Computed values

When CuGaBr₄ [P2/m] is calculated with r2SCAN+D3(BJ), the lattice constant a is 6.132 Å, the b is 3.739 Å, the lattice parameter c is 6.454 Å, the density is 5.081 g cm⁻³, the average nearest-neighbor distance ⟨dNN⟩ is 2.545 Å and the β angle of the conventional unit cell is 90.67 deg.